Cs–Cs pair (neutral atoms, isolated), zero of energy at infinitely separated atoms, lowest electronic state obtained by scalar-relativistic PBE0 (remark: not checked against measurements) -> interaction energy (0.35 Å apart) 10638.4 eV, interaction energy (0.4 Å apart) 7369.1 eV, interaction energy (0.45 Å apart) 5275.1 eV, interaction energy (0.5 Å apart) 3840.7 eV, interaction energy (0.6 Å apart) 2114.1 eV, interaction energy (0.7 Å apart) 1292.7 eV
sulfur–krypton neutral-atom pair in isolation, zero of energy at infinitely separated atoms, lowest electronic state obtained by scalar-relativistic LDA (remark: not checked against measurements) -> interaction energy (0.5 Å apart) 1148.6 eV, interaction energy (0.6 Å apart) 642.3 eV, interaction energy (0.7 Å apart) 391.2 eV, interaction energy (0.8 Å apart) 255.5 eV, interaction energy (0.9 Å apart) 171.1 eV, interaction energy (1 Å apart) 114.3 eV
an isolated pair of neutral Ag and La atoms, lowest electronic state found, relative to the separate atoms by scalar-relativistic MP2 (remark: not checked against measurements; less sure, as one determinant describes the pair poorly) -> interaction energy (1.5 Å apart) 29.89 eV, interaction energy (1.6 Å apart) 19.27 eV, interaction energy (1.8 Å apart) 7.782 eV
an isolated pair of neutral F and S atoms, lowest electronic state found, relative to the separate atoms by scalar-relativistic ωB97M-V (remark: not checked against measurements) -> interaction energy (0.1 Å apart) 10716.1 eV, interaction energy (0.125 Å apart) 7525.1 eV, interaction energy (0.15 Å apart) 5560.8 eV, interaction energy (0.2 Å apart) 3310.3 eV, interaction energy (0.25 Å apart) 2092.5 eV, interaction energy (0.3 Å apart) 1382.3 eV
gallium–lutetium neutral-atom pair in isolation, zero of energy at infinitely separated atoms, lowest electronic state obtained by scalar-relativistic r2SCAN (remark: not checked against measurements) -> interaction energy (0.35 Å apart) 7764.6 eV, interaction energy (0.4 Å apart) 5221.1 eV, interaction energy (0.45 Å apart) 3643.6 eV, interaction energy (0.5 Å apart) 2612.8 eV, interaction energy (0.6 Å apart) 1400.8 eV, interaction energy (0.7 Å apart) 763.6 eV
vanadium–mercury neutral-atom pair in isolation, zero of energy at infinitely separated atoms, lowest electronic state obtained by scalar-relativistic LDA (remark: not checked against measurements) -> interaction energy (0.7 Å apart) 741.9 eV, interaction energy (0.8 Å apart) 434.9 eV, interaction energy (0.9 Å apart) 265.7 eV, interaction energy (1 Å apart) 167.4 eV, interaction energy (1.1 Å apart) 107.7 eV, interaction energy (1.2 Å apart) 70.66 eV
an isolated pair of neutral Mg and Hg atoms, lowest electronic state found, relative to the separate atoms by scalar-relativistic Hartree-Fock (remark: not checked against measurements) -> interaction energy (0.25 Å apart) 9088.9 eV, interaction energy (0.3 Å apart) 5833.9 eV, interaction energy (0.35 Å apart) 3938.0 eV, interaction energy (0.4 Å apart) 2758.0 eV, interaction energy (0.45 Å apart) 1976.0 eV, interaction energy (0.5 Å apart) 1439.7 eV
chromium–osmium neutral-atom pair in isolation, zero of energy at infinitely separated atoms, lowest electronic state obtained by scalar-relativistic PBE0 (remark: not checked against measurements; lacks spin-orbit coupling, which matters here) -> interaction energy (1.6 Å apart) 2.155 eV, interaction energy (1.8 Å apart) -0.425 eV, interaction energy (2 Å apart) -1.300 eV
manganese–cadmium neutral-atom pair in isolation, zero of energy at infinitely separated atoms, lowest electronic state obtained by scalar-relativistic ωB97M-V (remark: not checked against measurements) -> interaction energy (0.3 Å apart) 7751.1 eV, interaction energy (0.35 Å apart) 5214.5 eV, interaction energy (0.4 Å apart) 3635.8 eV, interaction energy (0.45 Å apart) 2619.0 eV, interaction energy (0.5 Å apart) 1936.0 eV, interaction energy (0.6 Å apart) 1043.5 eV
an isolated pair of neutral Ga and Hf atoms, lowest electronic state found, relative to the separate atoms by scalar-relativistic r2SCAN (remark: not checked against measurements; lacks spin-orbit coupling, which matters here) -> interaction energy (1.6 Å apart) 11.47 eV, interaction energy (1.8 Å apart) 4.233 eV, interaction energy (2 Å apart) 0.911 eV, interaction energy (2.2 Å apart) -0.717 eV, interaction energy (2.4 Å apart) -1.504 eV
tin–lanthanum neutral-atom pair in isolation, zero of energy at infinitely separated atoms, lowest electronic state obtained by scalar-relativistic MP2 (remark: not checked against measurements; less sure, as one determinant describes the pair poorly) -> interaction energy (1.8 Å apart) 14.04 eV, interaction energy (2 Å apart) 5.244 eV
indium–xenon neutral-atom pair in isolation, zero of energy at infinitely separated atoms, lowest electronic state obtained by scalar-relativistic Hartree-Fock (remark: not checked against measurements) -> interaction energy (0.8 Å apart) 771.6 eV, interaction energy (0.9 Å apart) 495.1 eV, interaction energy (1 Å apart) 316.7 eV, interaction energy (1.1 Å apart) 205.6 eV, interaction energy (1.2 Å apart) 136.9 eV, interaction energy (1.3 Å apart) 93.50 eV
beryllium–cesium neutral-atom pair in isolation, zero of energy at infinitely separated atoms, lowest electronic state obtained by scalar-relativistic LDA (remark: not checked against measurements) -> interaction energy (0.9 Å apart) 84.86 eV, interaction energy (1 Å apart) 59.32 eV, interaction energy (1.1 Å apart) 41.64 eV, interaction energy (1.2 Å apart) 29.12 eV, interaction energy (1.3 Å apart) 20.32 eV, interaction energy (1.4 Å apart) 14.23 eV
an isolated pair of neutral Li and Ar atoms, lowest electronic state found, relative to the separate atoms by scalar-relativistic ωB97M-V (remark: not checked against measurements) -> interaction energy (0.6 Å apart) 111.0 eV, interaction energy (0.7 Å apart) 74.14 eV, interaction energy (0.8 Å apart) 52.25 eV, interaction energy (0.9 Å apart) 37.09 eV, interaction energy (1 Å apart) 25.90 eV, interaction energy (1.1 Å apart) 17.76 eV
rubidium–antimony neutral-atom pair in isolation, zero of energy at infinitely separated atoms, lowest electronic state obtained by scalar-relativistic ωB97M-V (remark: not checked against measurements) -> interaction energy (0.7 Å apart) 959.1 eV, interaction energy (0.8 Å apart) 582.7 eV, interaction energy (0.9 Å apart) 363.3 eV, interaction energy (1 Å apart) 236.0 eV, interaction energy (1.1 Å apart) 158.7 eV, interaction energy (1.2 Å apart) 109.0 eV
carbon–silver neutral-atom pair in isolation, zero of energy at infinitely separated atoms, lowest electronic state obtained by scalar-relativistic PBE0 (remark: not checked against measurements) -> interaction energy (0.45 Å apart) 795.1 eV, interaction energy (0.5 Å apart) 595.3 eV, interaction energy (0.6 Å apart) 335.6 eV, interaction energy (0.7 Å apart) 187.6 eV, interaction energy (0.8 Å apart) 107.0 eV, interaction energy (0.9 Å apart) 62.68 eV